Computed values

Compound  Space group  Functional  Remark  Enthalpy of formation [eV/atom]  experiment
CaZrN₂  P4/nmm, No. 129  RPA@r²SCAN  -  -1.40  -
C₉H₄BrN₃S₂  P2₁/c, No. 14  rVV10  -  0.04  -
BaGeBi₂  Cmcm, No. 63  PBEsol  -  -0.41  -
UPt₅Al₂  I4/mmm, No. 139  r²SCAN  -  -1.00  -
SnCdZn₂O₄  P3m1, No. 156  r²SCAN  -  -1.28  -
VI₃  C2/m, No. 12  rVV10  -  -0.86  VI3 (phase not stated): formation enthalpy -64.7 kcal/mol (298 K)
RuRh₄Si₅  Cmmm, No. 65  RPA@PBEsol  doubtful: it includes the strain energy of another functional's geometry  -0.49  -
PtPd₂Cu₆  C2/m, No. 12  HSE06  doubtful: it includes the strain energy of another functional's geometry  -0.16  -
Ba₂Ca₂ZnCd  Amm2, No. 38  PET-OMat-S (machine-learned potential)  -  -0.18  -
PbGe₂SSe₂  Imm2, No. 44  r²SCAN  -  -0.29  -
In₄Ga₂P₃As₃  P4̄m2, No. 115  PBEsol+D3(BJ)  doubtful: it includes the strain energy of another functional's geometry  -0.17  -
BaCaSnAs₂  Cmc2₁, No. 36  HSE06  -  -0.98  -
Sn₃S₂Te  Immm, No. 71  PET-OMAD-S (machine-learned potential)  -  -0.37  -
Ca3CuN2O  P4/mmm  r²SCAN  -  -1.41  -
SnHg₄Se₂Te₃  R3m, No. 160  PBEsol  -  -0.13  -
InAlWSe₆  P3̄1c, No. 163  r²SCAN  -  -0.45  -
NbRh₂Cu₃Al₂  P3m1, No. 156  rSCAN  doubtful: it includes the strain energy of another functional's geometry  -0.28  -
Pt₃Tl₇  Im3̄m, No. 229  r²SCAN  -  -0.12  -
CsRbPb2Br6  P4/mmm  HSE06  -  -1.42  -
SrSn2Sb2  R-3m  r²SCAN  -  -0.49  -
Sr2CaB6O12  R-3  WC  doubtful: it includes the strain energy of another functional's geometry  -2.75  -
Cu₅Al₆  Immm, No. 71  r²SCAN  -  -0.18  -
TaZnGa2  P4/mmm  WC  doubtful: it includes the strain energy of another functional's geometry  -0.10  -
IrNiCu5  Cm  r²SCAN  -  0.08  -
Ge₄Si₇C  P3m1, No. 156  LDA  doubtful: it includes the strain energy of another functional's geometry  0.23  -
CaOsPtSi₂  I4̄m2, No. 119  r²SCAN+rVV10  -  -0.84  -
In₂Al₁₀AsP₇Sb₄  Cm, No. 8  SevenNet-0 (machine-learned potential)  -  -0.36  -
NdBiSbO₄I  I4/mmm, No. 139  MACE-MPA-0 (machine-learned potential)  -  -2.04  -
GeSnC  Ima2  LDA  -  0.66  -
GaAlS₃  Cmc2₁, No. 36  r²SCAN+D3(BJ)  -  -1.10  -
Ti₂MnRh₂CuGa₂  P4̄m2, No. 115  PBEsol  -  -0.61  -
BaNiGe₂  Cmcm, No. 63  BLYP  doubtful: it includes the strain energy of another functional's geometry  -0.39  -